At the rVV10 level, GeBi₃SbSe₇ (space group P3m1) shows a calculated Eg of 0.16 eV.
At the HSE06@PBE level, GaAl₅As₆ (space group Pmm2) (-3% biaxial strain in the (001) plane) shows a calculated Eg of 1.86 eV.
At the DFT-PBE level, CdMn3Te4 (space group P-3m1) (at 6 GPa) shows a calculated Eg of 0.00 eV.
At the PBEsol0 level, B₄P₂AsSb (space group Pmm2) (+2% uniaxial strain along [001], other dimensions held) shows a calculated Eg of 1.94 eV.
At the GW (G0W0@PBEsol) level, TiSiC2 (space group P3m1) (+3% biaxial strain in the (0001) plane) shows a calculated Eg of 1.77 eV.
According to PBE+D3(BJ), W2MoS5Se (space group Cm) (+2% uniaxial strain along [010]) has a calculated Eg of 0.85 eV.
At the DFT (LDA) level, ScInAlN₃ (space group P2₁) shows a calculated Eg of 2.61 eV.
At the rev-vdW-DF2 level, TaNbMo₂S₈ (space group Imm2) (-1% biaxial strain in the (010) plane) shows a calculated Eg of 0.00 eV.
At the HSE06@PBE level, Pb5S2Se3 (space group C2/m) shows a calculated Eg of 0.58 eV.
According to DFT (LDA), In₂NP (space group P3m1) (on the lattice of In2NAs) has a calculated Eg of 0.00 eV.
At the hybrid DFT (HSE06) level, 4H-ZnS (space group P63mc) (started as P63mc (form 2)) shows a calculated Eg of 3.51 eV. Experiment gives ZnS (P63mc) a band gap of 3.85 eV (4H).
At the revPBE level, Cs₂AuBiBr₆ (space group P4/mmm) shows a calculated Eg of 0.00 eV.